First-principles data

rev-vdW-DF2 predicts that the band of the Mo-O stretch of O bonded to Mo and Si (mixed with the Si-O stretch of O bonded to Mo and Si; one mode per cell) at the reacting site before the step O-MoCl4* + N2H4 → O-MoCl3(NHNH2)* + HCl (earlier: MoCl5 binds at O-H and loses Cl as HCl) on α-cristobalite SiO2(101) with 4.9 single silanols per nm² (1.6 nm² cell) (remark: not checked against measurements) has an infrared intensity (per cell, field normal to the surface) of 480 km/mol.
DFT-PBEsol predicts that Pt_6 cluster on monolayer MoTe2 (lowest form found, unreacted with the surface) (remark: the same calculation in r2SCAN+rVV10 missed its lab check; rests on an intact structure that is metastable against reacting with the surface; the program warned about an electronic state) has a binding energy per atom against free atoms (positive if bound) of 4.59 eV.
r2SCAN + T-matrix and Boltzmann transport predicts that substitutional C on the N site in wurtzite aluminium nitride (P6_3mc) (charge +5, C relaxed off the site, like an interstitial beside a vacancy, no free-carrier scattering, 1e20 defects/cm³, averaged over directions) (remark: this method missed its lab check on dopants that give free carriers; the defect's scattering is probably a little low) has a lattice thermal conductivity at 200 K of 138 W/(m K), a lattice thermal conductivity at 400 K of 79.1 W/(m K) and a lattice thermal conductivity at 600 K of 59.7 W/(m K).
HSE06 on r2SCAN geometries predicts that interstitial Rh in amorphous GeS2 (charge 0, mean over cells' lowest sites) (remark: not checked against measurements; a learned potential made the glass; the guest binds to a flaw of the glass in some cells; the glass settled further in some cells) has a solution energy (against a free Rh atom) of -4.92 eV.
r2SCAN+rVV10 predicts that EtSH adsorbed on zinc-blende ZnS(110), with one H2S for each top Zn, a third of them split into SH and H (coverage 0.82 per nm², intact) (remark: at best metastable, as a reacted form is lower in r2SCAN+rVV10) has a deformation energy of the surface of 0.02 eV, a deformation energy of the adsorbate of 0.00 eV, an interaction energy of the deformed adsorbate and surface of -0.44 eV and a nonlocal dispersion term of the adsorption energy of -0.22 eV.
PBEsol ΔSCF on r2SCAN+rVV10 geometries predicts that a surface Hf atom (bonded to 6 O; 0.8 Å below the adsorbate-free surface's top heavy atom) beside intact adsorbed CHF3 on bare monoclinic HfO2(001) (coverage 0.95 per nm²) (remark: its lab check passed, but had no case like this; the surface is metastable, as it has a lower form; a bond of the surface opens; less sure for a transition metal in a compound) has a core-level Hf 4f7/2 binding-energy shift (relative to the substrate's own line) of -0.16 eV.
RPBE gives a single Zn adatom on θ-TaN(0001), with a full layer of NH in the places of the next N (unreacted with the surface) (remark: the same calculation in r2SCAN+rVV10 missed its lab check; an idealized termination) a binding energy against the free atom (positive if bound) of 0.00 eV.
DFT-r2SCAN gives the 12 O atoms (those within 4 Å of the defect) at an O vacancy holding one H (charge +1; as H on metal; the missing O was bonded to 4 Zn; nearest metals Zn at 1.8 Å, Zn at 1.8 Å, Zn at 2.0 Å, Zn at 2.4 Å and Zn at 3.1 Å) in amorphous ternary oxide containing indium and zinc in a mole ratio of 1 to 2 (remark: not checked against measurements; a learned potential made the glass; without the cell's charged background, about 0.2 eV higher per unit of positive charge) a mean initial-state O 1s binding-energy shift (relative to the same atoms without the defect) of 0.16 eV.
DFT-PBEsol gives Cr-substituted GaN in the layered hexagonal phase, kept flat, with Cr at 8.33% cation-site occupancy (stress-free, one quasi-random Ga44Cr4N48 cell) (remark: not checked against measurements) a lattice constant a of 3.326 Å and a lattice constant c of 4.638 Å.
r2SCAN ΔSCF on HSE06 geometries gives an O atom (bonded to 1 H at 1.00 Å and 3 Ga at 1.97 to 2.20 Å; bonded to the added H; 3.2 Å into the amorphous InGa3Zn2O8 from the interface) at Ti on Ga's site with added H (charge +2; 2.7 Å into the amorphous InGa3Zn2O8 from the interface) in a stack of amorphous HfO2 film on amorphous InGa3Zn2O8 (remark: atoms' shifts narrowly missed their lab check; one small model of the interface; includes a wider rearrangement of the stack) a core-level O 1s binding-energy shift (relative to the mean line inside the amorphous InGa3Zn2O8 without the defect) of 1.00 eV.
HISS gives substitutional Ag on the Zr site in monoclinic zirconium(IV) oxide (net spin 1 μB at charge +2 and 0 μB at charge +1, in a metastable form at charge +1) (remark: the same atoms are lower as another defect; such values missed their lab check) an emission width at 0 K (electron capture at charge +2) of 0.58 eV.
LDA on r2SCAN+rVV10 geometries gives a short-circuited metal-ferroelectric-metal capacitor with (001)-oriented Pca21 ZrO2 and IrAl(110) electrodes (8 cation planes thick, CsCl-type IrAl strained to fit the film, abrupt single-domain model, polarization counted from cubic fluorite, polarized from bottom to top, with one O moved from the film's outermost layer into the electrode at the top interface, one per 80 Å², neutral cell) (remark: the same calculation in r2SCAN+rVV10 missed its lab check) an energy to move that O into the electrode of 2.96 eV.
HISS predicts that N on O's site in Si2N2O (Cmc21) (net spin 1 μB at charge 0 and 0 μB at charge -1) (remark: such barriers missed their lab check, and real ones can be far lower) has a Marcus capture barrier (hole capture at charge -1) of 0.49 eV.
DFT-r2SCAN gives a Zn atom (bonded to 4 O; 3.79 Å from the defect) at an O vacancy (charge +2; the missing O was bonded to 4 Zn; nearest metals Zn at 2.1 Å, Zn at 2.4 Å, Zn at 2.5 Å, Zn at 2.5 Å and Zn at 3.0 Å) in amorphous Ga-Zn oxide (Ga:Zn = 1:5) (remark: such values missed their lab check; a learned potential made the glass) a quadrupole coupling C_Q of ⁶⁷Zn of -30.1 MHz and a field-gradient asymmetry η of 0.43.
rev-vdW-DF2 with spin-orbit coupling gives a parallel bilayer of WSi2N4 in AbBcBbA BcCaCcB stacking (under a vertical pressure of 4 GPa, sites lettered from the bottom, anions in capitals) (remark: not checked against measurements) a mean electrostatic potential at the upper layer's atoms minus the lower's of 256.3 mV.
PBEsol ΔSCF on r2SCAN+rVV10 geometries predicts that a C atom (in C2H6In; bonded to 3 H and In; C-In 2.17 Å) of the adsorbed product of the step InMe3 → InMe2* + Me* on clean InP(110) (coverage 0.68 per nm²) (remark: its lab check passed, but had no case like this; the product may have lower forms) has a core-level C 1s binding energy (from the vacuum level of the adsorbate-free surface, calibrated to one measured line) of 288.81 eV.
r2SCAN+rVV10 gives one Zr atom on suspended single-layer 1T-SnS2 with a closest-spaced pair of V_S, one per face (remark: not checked against measurements; a trap on the path costs more to leave) a barrier to pass through the sheet from where it lands of 1.72 eV.
r2SCAN-D4//ωB97X-D3(BJ) gives the Rh(Me-amd)(CO)2·HF reactant complex preceding gas-phase oxidative addition to give RhH(Me-amd)F(CO)2 (singlet; Me-amd: N,N'-dimethylacetamidinate) (remark: not checked against measurements) an enthalpy at 298 K relative to the separated reactants of -41.2 kJ/mol.
rev-vdW-DF2 on r2SCAN+rVV10 geometries predicts that the reaction Si-O + HCl → Si-Cl + H-O of one molecule with one Si-O bond in BSG oxide with a 4:15 B-to-Si atomic ratio (simulation cell Si30B8O72) (at the bond with the lowest transition state found) (remark: barely checked against measurements; the glass is a bond-switching model; probably about 0.2 eV too low, to judge by coupled cluster on molecules) has an activation barrier (from the molecule's lowest state beside the bond) of 0.96 eV.
PBEsol on r2SCAN geometries gives the recoil ejection of SiBr from the surface of H-passivated Si(100)-2×1 (one H on every dimer atom) after H-to-Br exchange at an areal density of 6.8 nm⁻² (kick along the outward normal to the group SiBr as a whole, which has 3 Si-Si bonds to the surface and whose Si lies 2.10 Å below the highest atom, 1.18 nm² cell at 0 K) (remark: the same calculation in r2SCAN missed its lab check on differences between elements' cohesive energies) a frozen-atom removal energy (to take neutral SiBr far away with every atom frozen) of 6.11 eV.
harmonic transition-state theory on rev-vdW-DF2 predicts that the bond-breaking step CH3CH(CH3)OH* → CH3CH(CH3)O* + hydrogen adatom on ruthenium (0001) with a preadsorbed CH2CHCHCH2 density of 2.0 nm⁻² (1.02 nm² cell) (remark: this method missed its lab check on clean surfaces' barriers; may be too fast, as any rise to the separated fragments isn't counted) has a log10 of the forward rate constant in s⁻¹ (200 °C) of 9.4, a log10 of the forward rate constant in s⁻¹ (300 °C) of 10.1 and a log10 of the forward rate constant in s⁻¹ (400 °C) of 10.5.
DFT-r2SCAN gives C on B's site next to interstitial H in BN (F-43m) (charge 0, C3v symmetry, local vibrational mode: the highest of 2, mainly a stretch of C-H) a share of the mode's kinetic energy (on the defect's H) of 0.94, a share of the mode's kinetic energy (on the defect's C) of 0.05 and an angle of the motion from a ⟨111⟩ direction (for the defect's H) of 1 degrees.
DFT-HSE06 predicts that Pt migration by the interstitial mechanism in wurtzite ZnO (P63mc) (path: the lowest for long-range travel within one plane, charge +1) (remark: not checked against measurements) has a migration barrier of 0.61 eV.
PBEsol on HSE06 geometries gives a W interstitial defect in hexagonal gallium mononitride (charge +2, spin 1, about Cs symmetry, nucleus: N with 4 Ga at 1.99 to 2.00 Å and 1 W at 2.54 Å, 2.54 Å from the atom with the most spin) an isotropic ¹⁴N hyperfine coupling a of 16.4 MHz, an axial ¹⁴N hyperfine coupling b (A∥ = a + 2b) of 1.01 MHz, a quadrupole coupling eQVzz/h of ¹⁴N of 0.29 MHz and a net spin on the atom (in its Voronoi cell) of 0.077 electrons.